First-principles data

Mg2GeO4 in Fd-3m, temperature: 300 by Boltzmann equation in PET-MAD, on a structure that the potential relaxed and DFT didn't -> direction-averaged lattice thermal conductivity at 300 K from the phonon BTE with a machine-learning interatomic potential 32.22 W/(m K), largest eigenvalue of the κl tensor at 300 K (MLIP + BTE) 32.22 W/(m K), smallest eigenvalue of κ_lat (ML potential, phonon BTE, T = 300 K) 32.22 W/(m K), ratio of maximum to minimum directional lattice thermal conductivity at 300 K from the Boltzmann transport equation with a machine learning interatomic potential 1.00, MLIP-BTE average κ_lat at 300 K with no isotope scattering 33.60 W/(m K), mean frequency-normalised phonon linewidth at 300 K from MLIP-based Boltzmann transport 0.76 %
CaB2O4 in Pbcn, temperature: 300 by Boltzmann equation in PET-MAD, on a structure that the potential relaxed and DFT didn't -> direction-averaged lattice thermal conductivity at 300 K from the phonon BTE with a machine-learning interatomic potential 4.29 W/(m K), largest eigenvalue of the κl tensor at 300 K (MLIP + BTE) 8.04 W/(m K), smallest eigenvalue of κ_lat (ML potential, phonon BTE, T = 300 K) 2.02 W/(m K), ratio of maximum to minimum directional lattice thermal conductivity at 300 K from the Boltzmann transport equation with a machine learning interatomic potential 3.97, MLIP-BTE average κ_lat at 300 K with no isotope scattering 4.49 W/(m K), mean frequency-normalised phonon linewidth at 300 K from MLIP-based Boltzmann transport 3.75 %
Zn2HfSn2O8 (zinc hafnium tin oxide) in No. 58, temperature: 300 by Boltzmann equation in PET-MAD, on a structure that the potential relaxed and DFT didn't -> direction-averaged lattice thermal conductivity at 300 K from the phonon BTE with a machine-learning interatomic potential 12.59 W/(m K), MLIP-BTE average κ_lat at 300 K with no isotope scattering 12.99 W/(m K), mean frequency-normalised phonon linewidth at 300 K from MLIP-based Boltzmann transport 1.20 %, coherence (tunnelling) conductivity normalised to total κL at 300 K (BTE, MLIP force constants) 3.25 %, relative weight of the four-phonon channel in the scattering of phonons that carry heat, from MLIP-based Boltzmann transport at 300 K 4.5 %, thermal-conductivity-weighted median phonon mean free path at 300 K from the BTE with a machine-learning interatomic potential 70.0 nm
BeAlBS4 in No. 82, temperature: 300, grain: 20 by Boltzmann equation in PET-MAD, on a structure that the potential relaxed and DFT didn't -> direction-averaged lattice thermal conductivity at 300 K from the phonon BTE with a machine-learning interatomic potential 31.93 W/(m K), largest eigenvalue of the κl tensor at 300 K (MLIP + BTE) 39.21 W/(m K), smallest eigenvalue of κ_lat (ML potential, phonon BTE, T = 300 K) 28.29 W/(m K), ratio of maximum to minimum directional lattice thermal conductivity at 300 K from the Boltzmann transport equation with a machine learning interatomic potential 1.39, MLIP-BTE average κ_lat at 300 K with no isotope scattering 32.55 W/(m K), mean frequency-normalised phonon linewidth at 300 K from MLIP-based Boltzmann transport 0.50 %
B3 beryllium sulfide, temperature: 300, grain: 20 by Boltzmann equation in PET-MAD, on a structure that the potential relaxed and DFT didn't -> direction-averaged lattice thermal conductivity at 300 K from the phonon BTE with a machine-learning interatomic potential 162.87 W/(m K), largest eigenvalue of the κl tensor at 300 K (MLIP + BTE) 162.87 W/(m K), smallest eigenvalue of κ_lat (ML potential, phonon BTE, T = 300 K) 162.87 W/(m K), ratio of maximum to minimum directional lattice thermal conductivity at 300 K from the Boltzmann transport equation with a machine learning interatomic potential 1.00, MLIP-BTE average κ_lat at 300 K with no isotope scattering 176.90 W/(m K), mean frequency-normalised phonon linewidth at 300 K from MLIP-based Boltzmann transport 0.32 %
LaAuTe2 (lanthanum gold telluride) in No. 57, temperature: 300 by Boltzmann equation in PET-MAD, on a structure that the potential relaxed and DFT didn't -> direction-averaged lattice thermal conductivity at 300 K from the phonon BTE with a machine-learning interatomic potential 0.76 W/(m K), largest eigenvalue of the κl tensor at 300 K (MLIP + BTE) 1.03 W/(m K), smallest eigenvalue of κ_lat (ML potential, phonon BTE, T = 300 K) 0.40 W/(m K), ratio of maximum to minimum directional lattice thermal conductivity at 300 K from the Boltzmann transport equation with a machine learning interatomic potential 2.57, MLIP-BTE average κ_lat at 300 K with no isotope scattering 0.77 W/(m K), mean frequency-normalised phonon linewidth at 300 K from MLIP-based Boltzmann transport 3.64 %
ZnGe3As2 in No. 36, temperature: 300 by Boltzmann equation in PET-MAD, on a structure that the potential relaxed and DFT didn't -> direction-averaged lattice thermal conductivity at 300 K from the phonon BTE with a machine-learning interatomic potential 14.50 W/(m K), largest eigenvalue of the κl tensor at 300 K (MLIP + BTE) 15.09 W/(m K), smallest eigenvalue of κ_lat (ML potential, phonon BTE, T = 300 K) 14.01 W/(m K), ratio of maximum to minimum directional lattice thermal conductivity at 300 K from the Boltzmann transport equation with a machine learning interatomic potential 1.08, MLIP-BTE average κ_lat at 300 K with no isotope scattering 15.13 W/(m K), mean frequency-normalised phonon linewidth at 300 K from MLIP-based Boltzmann transport 0.75 %
Li2BeGeSe4 in I-4, temperature: 300 by Boltzmann equation in PET-MAD, on a structure that the potential relaxed and DFT didn't -> direction-averaged lattice thermal conductivity at 300 K from the phonon BTE with a machine-learning interatomic potential 9.59 W/(m K), largest eigenvalue of the κl tensor at 300 K (MLIP + BTE) 10.71 W/(m K), smallest eigenvalue of κ_lat (ML potential, phonon BTE, T = 300 K) 9.03 W/(m K), ratio of maximum to minimum directional lattice thermal conductivity at 300 K from the Boltzmann transport equation with a machine learning interatomic potential 1.19, MLIP-BTE average κ_lat at 300 K with no isotope scattering 10.04 W/(m K), mean frequency-normalised phonon linewidth at 300 K from MLIP-based Boltzmann transport 1.25 %
Zr3NbRu8GaSn3 in No. 221, temperature: 300 by Boltzmann equation in PET-MAD, on a structure that the potential relaxed and DFT didn't -> direction-averaged lattice thermal conductivity at 300 K from the phonon BTE with a machine-learning interatomic potential 20.46 W/(m K), largest eigenvalue of the κl tensor at 300 K (MLIP + BTE) 20.46 W/(m K), smallest eigenvalue of κ_lat (ML potential, phonon BTE, T = 300 K) 20.46 W/(m K), ratio of maximum to minimum directional lattice thermal conductivity at 300 K from the Boltzmann transport equation with a machine learning interatomic potential 1.00, MLIP-BTE average κ_lat at 300 K with no isotope scattering 25.17 W/(m K), mean frequency-normalised phonon linewidth at 300 K from MLIP-based Boltzmann transport 0.22 %
K4Tl4Al6Si6O24ClF in No. 195, temperature: 300 by Boltzmann equation in PET-MAD, on a structure that the potential relaxed and DFT didn't -> direction-averaged lattice thermal conductivity at 300 K from the phonon BTE with a machine-learning interatomic potential 1.17 W/(m K), largest eigenvalue of the κl tensor at 300 K (MLIP + BTE) 1.17 W/(m K), smallest eigenvalue of κ_lat (ML potential, phonon BTE, T = 300 K) 1.17 W/(m K), ratio of maximum to minimum directional lattice thermal conductivity at 300 K from the Boltzmann transport equation with a machine learning interatomic potential 1.00, MLIP-BTE average κ_lat at 300 K with no isotope scattering 1.17 W/(m K), mean frequency-normalised phonon linewidth at 300 K from MLIP-based Boltzmann transport 4.85 %
Be4TeO7 in No. 216, temperature: 300 by Boltzmann equation in PET-MAD, on a structure that the potential relaxed and DFT didn't -> direction-averaged lattice thermal conductivity at 300 K from the phonon BTE with a machine-learning interatomic potential 66.88 W/(m K), largest eigenvalue of the κl tensor at 300 K (MLIP + BTE) 66.88 W/(m K), smallest eigenvalue of κ_lat (ML potential, phonon BTE, T = 300 K) 66.88 W/(m K), ratio of maximum to minimum directional lattice thermal conductivity at 300 K from the Boltzmann transport equation with a machine learning interatomic potential 1.00, MLIP-BTE average κ_lat at 300 K with no isotope scattering 70.78 W/(m K), mean frequency-normalised phonon linewidth at 300 K from MLIP-based Boltzmann transport 0.30 %
Cu2GaAlSe4 (copper gallium aluminum selenide) in No. 82, temperature: 300 by Boltzmann equation in PET-MAD, on a structure that the potential relaxed and DFT didn't -> direction-averaged lattice thermal conductivity at 300 K from the phonon BTE with a machine-learning interatomic potential 5.33 W/(m K), largest eigenvalue of the κl tensor at 300 K (MLIP + BTE) 5.68 W/(m K), smallest eigenvalue of κ_lat (ML potential, phonon BTE, T = 300 K) 5.16 W/(m K), ratio of maximum to minimum directional lattice thermal conductivity at 300 K from the Boltzmann transport equation with a machine learning interatomic potential 1.10, MLIP-BTE average κ_lat at 300 K with no isotope scattering 5.37 W/(m K), mean frequency-normalised phonon linewidth at 300 K from MLIP-based Boltzmann transport 2.03 %
Cs2Rb3SiBiAs2 in No. 11, temperature: 300 by Boltzmann equation in PET-MAD, on a structure that the potential relaxed and DFT didn't -> direction-averaged lattice thermal conductivity at 300 K from the phonon BTE with a machine-learning interatomic potential 0.39 W/(m K), largest eigenvalue of the κl tensor at 300 K (MLIP + BTE) 0.47 W/(m K), smallest eigenvalue of κ_lat (ML potential, phonon BTE, T = 300 K) 0.32 W/(m K), ratio of maximum to minimum directional lattice thermal conductivity at 300 K from the Boltzmann transport equation with a machine learning interatomic potential 1.49, MLIP-BTE average κ_lat at 300 K with no isotope scattering 0.39 W/(m K), mean frequency-normalised phonon linewidth at 300 K from MLIP-based Boltzmann transport 3.90 %
magnesium metavanadate in No. 12, temperature: 300 by Boltzmann equation in PET-MAD, on a structure that the potential relaxed and DFT didn't -> direction-averaged lattice thermal conductivity at 300 K from the phonon BTE with a machine-learning interatomic potential 4.53 W/(m K), largest eigenvalue of the κl tensor at 300 K (MLIP + BTE) 6.14 W/(m K), smallest eigenvalue of κ_lat (ML potential, phonon BTE, T = 300 K) 3.14 W/(m K), ratio of maximum to minimum directional lattice thermal conductivity at 300 K from the Boltzmann transport equation with a machine learning interatomic potential 1.95, MLIP-BTE average κ_lat at 300 K with no isotope scattering 4.54 W/(m K), mean frequency-normalised phonon linewidth at 300 K from MLIP-based Boltzmann transport 3.88 %
LiGa3SnP4 (lithium gallium tin phosphide) in No. 156, temperature: 300 by Boltzmann equation in PET-MAD, on a structure that the potential relaxed and DFT didn't -> direction-averaged lattice thermal conductivity at 300 K from the phonon BTE with a machine-learning interatomic potential 12.97 W/(m K), largest eigenvalue of the κl tensor at 300 K (MLIP + BTE) 17.97 W/(m K), smallest eigenvalue of κ_lat (ML potential, phonon BTE, T = 300 K) 2.96 W/(m K), ratio of maximum to minimum directional lattice thermal conductivity at 300 K from the Boltzmann transport equation with a machine learning interatomic potential 6.06, MLIP-BTE average κ_lat at 300 K with no isotope scattering 13.75 W/(m K), mean frequency-normalised phonon linewidth at 300 K from MLIP-based Boltzmann transport 2.06 %
NaLiLu2Fe2H12 in No. 115, temperature: 300 by Boltzmann equation in PET-MAD, on a structure that the potential relaxed and DFT didn't -> direction-averaged lattice thermal conductivity at 300 K from the phonon BTE with a machine-learning interatomic potential 5.10 W/(m K), largest eigenvalue of the κl tensor at 300 K (MLIP + BTE) 5.29 W/(m K), smallest eigenvalue of κ_lat (ML potential, phonon BTE, T = 300 K) 4.74 W/(m K), ratio of maximum to minimum directional lattice thermal conductivity at 300 K from the Boltzmann transport equation with a machine learning interatomic potential 1.12, MLIP-BTE average κ_lat at 300 K with no isotope scattering 5.13 W/(m K), mean frequency-normalised phonon linewidth at 300 K from MLIP-based Boltzmann transport 2.60 %
HfW2N4 (hafnium tungsten nitride) in No. 60, temperature: 300 by Boltzmann equation in PET-MAD, on a structure that the potential relaxed and DFT didn't -> direction-averaged lattice thermal conductivity at 300 K from the phonon BTE with a machine-learning interatomic potential 17.41 W/(m K), largest eigenvalue of the κl tensor at 300 K (MLIP + BTE) 25.57 W/(m K), smallest eigenvalue of κ_lat (ML potential, phonon BTE, T = 300 K) 6.92 W/(m K), ratio of maximum to minimum directional lattice thermal conductivity at 300 K from the Boltzmann transport equation with a machine learning interatomic potential 3.69, MLIP-BTE average κ_lat at 300 K with no isotope scattering 18.64 W/(m K), mean frequency-normalised phonon linewidth at 300 K from MLIP-based Boltzmann transport 0.45 %
CsHgScTe3 in Cmcm, temperature: 300 by Boltzmann equation in PET-MAD, on a structure that the potential relaxed and DFT didn't -> direction-averaged lattice thermal conductivity at 300 K from the phonon BTE with a machine-learning interatomic potential 0.63 W/(m K), largest eigenvalue of the κl tensor at 300 K (MLIP + BTE) 0.96 W/(m K), smallest eigenvalue of κ_lat (ML potential, phonon BTE, T = 300 K) 0.25 W/(m K), ratio of maximum to minimum directional lattice thermal conductivity at 300 K from the Boltzmann transport equation with a machine learning interatomic potential 3.88, MLIP-BTE average κ_lat at 300 K with no isotope scattering 0.64 W/(m K), mean frequency-normalised phonon linewidth at 300 K from MLIP-based Boltzmann transport 5.92 %
TlCu3Sc2S5 in Cmcm, temperature: 300 by Boltzmann equation in PET-MAD, on a structure that the potential relaxed and DFT didn't -> direction-averaged lattice thermal conductivity at 300 K from the phonon BTE with a machine-learning interatomic potential 1.17 W/(m K), largest eigenvalue of the κl tensor at 300 K (MLIP + BTE) 1.61 W/(m K), smallest eigenvalue of κ_lat (ML potential, phonon BTE, T = 300 K) 0.72 W/(m K), ratio of maximum to minimum directional lattice thermal conductivity at 300 K from the Boltzmann transport equation with a machine learning interatomic potential 2.22, MLIP-BTE average κ_lat at 300 K with no isotope scattering 1.17 W/(m K), mean frequency-normalised phonon linewidth at 300 K from MLIP-based Boltzmann transport 5.21 %
BiAsO3 in No. 76, temperature: 300 by Boltzmann equation in PET-MAD, on a structure that the potential relaxed and DFT didn't -> direction-averaged lattice thermal conductivity at 300 K from the phonon BTE with a machine-learning interatomic potential 1.15 W/(m K), largest eigenvalue of the κl tensor at 300 K (MLIP + BTE) 1.17 W/(m K), smallest eigenvalue of κ_lat (ML potential, phonon BTE, T = 300 K) 1.12 W/(m K), ratio of maximum to minimum directional lattice thermal conductivity at 300 K from the Boltzmann transport equation with a machine learning interatomic potential 1.04, MLIP-BTE average κ_lat at 300 K with no isotope scattering 1.15 W/(m K), mean frequency-normalised phonon linewidth at 300 K from MLIP-based Boltzmann transport 5.02 %
MgTe in P63/mmc, temperature: 300 by Boltzmann equation in PET-MAD, on a structure that the potential relaxed and DFT didn't -> direction-averaged lattice thermal conductivity at 300 K from the phonon BTE with a machine-learning interatomic potential 3.46 W/(m K), largest eigenvalue of the κl tensor at 300 K (MLIP + BTE) 4.24 W/(m K), smallest eigenvalue of κ_lat (ML potential, phonon BTE, T = 300 K) 3.07 W/(m K), ratio of maximum to minimum directional lattice thermal conductivity at 300 K from the Boltzmann transport equation with a machine learning interatomic potential 1.38, MLIP-BTE average κ_lat at 300 K with no isotope scattering 3.52 W/(m K), mean frequency-normalised phonon linewidth at 300 K from MLIP-based Boltzmann transport 4.10 %
K3CdZn2P3 (potassium cadmium zinc phosphide) in No. 63, temperature: 300 by Boltzmann equation in PET-MAD, on a structure that the potential relaxed and DFT didn't -> direction-averaged lattice thermal conductivity at 300 K from the phonon BTE with a machine-learning interatomic potential 3.20 W/(m K), largest eigenvalue of the κl tensor at 300 K (MLIP + BTE) 4.18 W/(m K), smallest eigenvalue of κ_lat (ML potential, phonon BTE, T = 300 K) 1.53 W/(m K), ratio of maximum to minimum directional lattice thermal conductivity at 300 K from the Boltzmann transport equation with a machine learning interatomic potential 2.72, MLIP-BTE average κ_lat at 300 K with no isotope scattering 3.28 W/(m K), mean frequency-normalised phonon linewidth at 300 K from MLIP-based Boltzmann transport 1.06 %
Lu2CrSbO7 in C2/c, temperature: 300 by Boltzmann equation in PET-OMat, on a structure that the potential relaxed and DFT didn't (remark: without scattering by spins) -> direction-averaged lattice thermal conductivity at 300 K from the phonon BTE with a machine-learning interatomic potential 2.41 W/(m K), largest eigenvalue of the κl tensor at 300 K (MLIP + BTE) 2.64 W/(m K), smallest eigenvalue of κ_lat (ML potential, phonon BTE, T = 300 K) 2.28 W/(m K), ratio of maximum to minimum directional lattice thermal conductivity at 300 K from the Boltzmann transport equation with a machine learning interatomic potential 1.16, MLIP-BTE average κ_lat at 300 K with no isotope scattering 2.41 W/(m K), aa component of the lattice thermal conductivity tensor at 300 K (phonon Boltzmann equation, ML interatomic potential) 2.30 W/(m K)
Ba11GaAs9 in Iba2, temperature: 300 by Boltzmann equation in PET-MAD, on a structure that the potential relaxed and DFT didn't -> direction-averaged lattice thermal conductivity at 300 K from the phonon BTE with a machine-learning interatomic potential 0.47 W/(m K), largest eigenvalue of the κl tensor at 300 K (MLIP + BTE) 0.49 W/(m K), smallest eigenvalue of κ_lat (ML potential, phonon BTE, T = 300 K) 0.44 W/(m K), ratio of maximum to minimum directional lattice thermal conductivity at 300 K from the Boltzmann transport equation with a machine learning interatomic potential 1.10, MLIP-BTE average κ_lat at 300 K with no isotope scattering 0.47 W/(m K), mean frequency-normalised phonon linewidth at 300 K from MLIP-based Boltzmann transport 4.19 %
LiFe4InO8 (lithium iron indium oxide) in No. 216, temperature: 300, grain: 50 by Boltzmann equation in PET-OMat, on a structure that the potential relaxed and DFT didn't -> direction-averaged lattice thermal conductivity at 300 K from the phonon BTE with a machine-learning interatomic potential 11.08 W/(m K), largest eigenvalue of the κl tensor at 300 K (MLIP + BTE) 11.08 W/(m K), smallest eigenvalue of κ_lat (ML potential, phonon BTE, T = 300 K) 11.08 W/(m K), ratio of maximum to minimum directional lattice thermal conductivity at 300 K from the Boltzmann transport equation with a machine learning interatomic potential 1.00, MLIP-BTE average κ_lat at 300 K with no isotope scattering 11.12 W/(m K), mean frequency-normalised phonon linewidth at 300 K from MLIP-based Boltzmann transport 1.70 %
titanium nickel tin in No. 216, temperature: 300 by Boltzmann equation in PET-MAD, on a structure that the potential relaxed and DFT didn't -> direction-averaged lattice thermal conductivity at 300 K from the phonon BTE with a machine-learning interatomic potential 16.08 W/(m K), largest eigenvalue of the κl tensor at 300 K (MLIP + BTE) 16.08 W/(m K), smallest eigenvalue of κ_lat (ML potential, phonon BTE, T = 300 K) 16.08 W/(m K), ratio of maximum to minimum directional lattice thermal conductivity at 300 K from the Boltzmann transport equation with a machine learning interatomic potential 1.00, MLIP-BTE average κ_lat at 300 K with no isotope scattering 16.98 W/(m K), mean frequency-normalised phonon linewidth at 300 K from MLIP-based Boltzmann transport 0.60 %; vs experimental value: thermal conductivity = 7 W/(m K) (half-Heusler, 298 K, cast, total)
KVO2 in R-3m, temperature: 300 by Boltzmann equation in PET-OMat, on a structure that the potential relaxed and DFT didn't -> direction-averaged lattice thermal conductivity at 300 K from the phonon BTE with a machine-learning interatomic potential 6.15 W/(m K), largest eigenvalue of the κl tensor at 300 K (MLIP + BTE) 6.66 W/(m K), smallest eigenvalue of κ_lat (ML potential, phonon BTE, T = 300 K) 5.13 W/(m K), ratio of maximum to minimum directional lattice thermal conductivity at 300 K from the Boltzmann transport equation with a machine learning interatomic potential 1.30, MLIP-BTE average κ_lat at 300 K with no isotope scattering 6.18 W/(m K), mean frequency-normalised phonon linewidth at 300 K from MLIP-based Boltzmann transport 3.63 %
Ba2LaGaO5 in P21/c, temperature: 300 by Boltzmann equation in PET-MAD, on a structure that the potential relaxed and DFT didn't -> direction-averaged lattice thermal conductivity at 300 K from the phonon BTE with a machine-learning interatomic potential 1.29 W/(m K), largest eigenvalue of the κl tensor at 300 K (MLIP + BTE) 1.40 W/(m K), smallest eigenvalue of κ_lat (ML potential, phonon BTE, T = 300 K) 1.19 W/(m K), ratio of maximum to minimum directional lattice thermal conductivity at 300 K from the Boltzmann transport equation with a machine learning interatomic potential 1.18, MLIP-BTE average κ_lat at 300 K with no isotope scattering 1.29 W/(m K), mean frequency-normalised phonon linewidth at 300 K from MLIP-based Boltzmann transport 4.23 %
Li2GeTeO6 in No. 146, temperature: 300, grain: 20 by Boltzmann equation in PET-MAD, on a structure that the potential relaxed and DFT didn't -> direction-averaged lattice thermal conductivity at 300 K from the phonon BTE with a machine-learning interatomic potential 13.44 W/(m K), largest eigenvalue of the κl tensor at 300 K (MLIP + BTE) 15.27 W/(m K), smallest eigenvalue of κ_lat (ML potential, phonon BTE, T = 300 K) 12.53 W/(m K), ratio of maximum to minimum directional lattice thermal conductivity at 300 K from the Boltzmann transport equation with a machine learning interatomic potential 1.22, MLIP-BTE average κ_lat at 300 K with no isotope scattering 13.75 W/(m K), mean frequency-normalised phonon linewidth at 300 K from MLIP-based Boltzmann transport 1.22 %
Zn2PdO3 (zinc palladium oxide) in No. 131, temperature: 300 by Boltzmann equation in PET-MAD, on a structure that the potential relaxed and DFT didn't -> direction-averaged lattice thermal conductivity at 300 K from the phonon BTE with a machine-learning interatomic potential 28.49 W/(m K), largest eigenvalue of the κl tensor at 300 K (MLIP + BTE) 33.60 W/(m K), smallest eigenvalue of κ_lat (ML potential, phonon BTE, T = 300 K) 18.27 W/(m K), ratio of maximum to minimum directional lattice thermal conductivity at 300 K from the Boltzmann transport equation with a machine learning interatomic potential 1.84, MLIP-BTE average κ_lat at 300 K with no isotope scattering 30.98 W/(m K), mean frequency-normalised phonon linewidth at 300 K from MLIP-based Boltzmann transport 0.62 %
GeOsS in P21/c, temperature: 300, grain: 20 by Boltzmann equation in PET-MAD, on a structure that the potential relaxed and DFT didn't -> direction-averaged lattice thermal conductivity at 300 K from the phonon BTE with a machine-learning interatomic potential 18.21 W/(m K), largest eigenvalue of the κl tensor at 300 K (MLIP + BTE) 23.98 W/(m K), smallest eigenvalue of κ_lat (ML potential, phonon BTE, T = 300 K) 10.59 W/(m K), ratio of maximum to minimum directional lattice thermal conductivity at 300 K from the Boltzmann transport equation with a machine learning interatomic potential 2.26, MLIP-BTE average κ_lat at 300 K with no isotope scattering 18.80 W/(m K), mean frequency-normalised phonon linewidth at 300 K from MLIP-based Boltzmann transport 0.54 %
cadmium sulfide in No. 216, temperature: 300 by Boltzmann equation in PET-MAD, on a structure that the potential relaxed and DFT didn't -> direction-averaged lattice thermal conductivity at 300 K from the phonon BTE with a machine-learning interatomic potential 14.21 W/(m K), largest eigenvalue of the κl tensor at 300 K (MLIP + BTE) 14.21 W/(m K), smallest eigenvalue of κ_lat (ML potential, phonon BTE, T = 300 K) 14.21 W/(m K), ratio of maximum to minimum directional lattice thermal conductivity at 300 K from the Boltzmann transport equation with a machine learning interatomic potential 1.00, MLIP-BTE average κ_lat at 300 K with no isotope scattering 14.93 W/(m K), mean frequency-normalised phonon linewidth at 300 K from MLIP-based Boltzmann transport 1.02 %; vs experimental value: CdS (phase not stated): thermal conductivity = 0.16 W/(cm K), or 16 W/(m K) (300 K, lattice part)